1. Mo1 Ta7 (space group P2/m), neutral Ta-on-Mo antisite, supercell size: 32 atoms: GGA-PBEsol average DOS within approximately ±0.4 eV of the Fermi level 1.228 states/eV per atom
2. Co1 Ni1 Ru1 (space group C2/m), (100) slab, t_film = 20.9 Å: HISS average DOS within approximately ±0.2 eV of the Fermi level 0.311 states/eV per atom, spin polarization P close to the Fermi level -20.53 %, highest spin moment of any atom 2.095 Bohr magnetons
3. Al9 Cu2 Ir1 (space group P4/mmm), Sn substitutional on Al (site 4 of 4), on 1 of 36 sublattice sites: vdW-DF-C09 average DOS within approximately ±0.4 eV of the Fermi level 0.339 states/eV per atom
4. cadmium monoxide (CdO) (space group P6₃/m), (101̄0) slab, t_film = 12.3 Å: HSE calculated lowest direct bandgap 1.750 eV [experiment: bulk CdO (Fm-3m): smallest direct gap = 2.28 eV]
5. Ge2 Si2 Y3 (space group C2/m), (001) slab, t_film = 13.4 Å: r²SCAN average DOS within approximately ±0.2 eV of the Fermi level 0.404 states/eV per atom
6. In4 Pd2 Rh1 (space group I4/mmm), neutral Pd monovacancy, supercell size: 28 atoms: r²SCAN average outward movement of the atoms coordinating the defect site -0.035 Å, largest displacement of a host atom 0.040 Å
7. Au6 Cs1 Fr1 Se4 (space group C2/m): GAM hole eff. mass (directional harmonic avg.) 1.061 m_e, E_mix (ref. FrAu₃Se₂ and CsAu₃Se₂, both P3̄m1) 0.070 meV per atom
8. antifluorite dipotassium polonide, neutral K monovacancy, supercell size: 24 atoms: GGA-PBEsol total spin moment ms of the cell 1 Bohr magnetons, highest spin moment of any atom 0.098 Bohr magnetons
9. Au2 In1 La3 Mg3 (space group P6̄2m): MACE-MPA-0 (machine-learned potential) lowest zone-centre optic mode frequency (negative when imaginary) 55.71 cm-1
10. Ti5N2 (space group P-1): r²SCAN average DOS within approximately ±0.4 eV of the Fermi level 0.635 states/eV per atom
11. ordered Ga₀.₈₇₅Al₀.₁₂₅Te₀.₁₂₅Se₀.₈₇₅ (space group P3m1), neutral Se monovacancy (site 6 of 7), 48-atom supercell, referenced to the pure elements: HSE06+D3(BJ) (remark: doubtful: it includes the strain energy of another functional's geometry) formation enthalpy 3.55 eV
12. S1 Te1 W1, neutral S-on-W antisite (6-fold site) in a sheet, supercell size: 36 atoms: HSE CBM depth below vacuum 4.11 eV
13. zincblende lithium chloride, (110) slab, t_film = 11.5 Å: LAK CBM depth below vacuum 1.47 eV
14. η2-AlCu, Ga substitutional on Al (next to 5 Al and 6 Cu), on 1 of 15 sublattice sites: r²SCAN (remark: doubtful) average DOS within approximately ±0.4 eV of the Fermi level 0.184 states/eV per atom
15. As1 Co1 Pd5 (space group P4/mmm), neutral Co monovacancy, supercell size: 28 atoms: EV93 average DOS within approximately ±0.4 eV of the Fermi level 0.685 states/eV per atom, spin polarization P close to the Fermi level -10.75 %, total spin moment ms of the cell 2.964 Bohr magnetons, highest spin moment of any atom 2.269 Bohr magnetons
16. ordered SrS₀.₂₅Se₀.₇₅ (space group P2/c), Sb substitutional on Se (site 3 of 3), on 1 of 12 sublattice sites: evGW0@r2SCAN calculated energy gap between occupied and unoccupied states 1.313 eV
17. wolframite-type gallium orthoniobate, Ta substitutional on Nb, on 1 of 8 sublattice sites: r2SCAN+D3(BJ) calculated max. energy gap near EF 3.646 eV, calculated energy gap between occupied and unoccupied states 3.646 eV
18. Hf4 Se10 Sn1 (space group C2/m), neutral Se monovacancy (site 3 of 5), 30-atom supercell, referenced to the pure elements: r2SCAN+D3(BJ) formation enthalpy 3.18 eV
19. B1 C1 Rh1 Y1 (space group P4/nmm): GGA-PBEsol average DOS within approximately ±0.4 eV of the Fermi level 0.456 states/eV per atom
20. As1 Hf6 Sb2, (101̄0) slab, film thickness ~13 Å, plane indexed on the ordered lattice, Ti replacing the outermost Hf atoms: HISS calculated E_gap 0.00 eV
21. Co2 Hf2 Si3 Zr1 (space group Cmcm), neutral Si monovacancy (next to 2 Co, 4 Hf and 3 Zr), supercell size: 48 atoms: HSE average DOS within approximately ±0.4 eV of the Fermi level 0.487 states/eV per atom
22. Ir1 La3 (space group Pnma): HSEsol+SOC average DOS within approximately ±0.4 eV of the Fermi level 0.930 states/eV per atom
23. BaSrHfSe4 (space group Pm): GLLB-SC calculated E_gap 3.96 eV
24. Co1 Si1 Y1 (space group P4/nmm), Hf substitutional on Y, on 1 of 8 sublattice sites: r²SCAN ΔE_sub 0.31 eV